DFT results

[RPBE on rescaled r2SCAN geometries] cubic RuAl (Pm3̄m, No. 221), Ti_Al-N_i pair, CsCl structure type, 108-site supercell model, r = 1.88 Å, 4 common host neighbors, N next to 1 Al and 4 Ru (remark: not checked against measurements): binding energy E_b (positive values indicate an attractive interaction) = 0.398 eV
[r2SCAN+rVV10] one Sr atom on substrate-free monolayer 1H-MoSe₂ with an isolated O_Se point defect in the top Se sublayer (remark: this method missed its lab check): −ΔE_ads at the most stable site, relative to the free atom = 2.66 eV, transition-state energy relative to the isolated atom, for passage through the sheet = 2.86 eV, energy change on moving one Sr atom from the bulk to its most stable site = -0.68 eV, energy change on moving one Sr atom from the bulk to the transition state for crossing the sheet = 4.84 eV, energy of the lowest-energy site referenced to the adatom on the pristine sheet = -1.20 eV, energy difference between the penetration transition state and an adatom on the pristine sheet, positive if the transition state is higher = 4.32 eV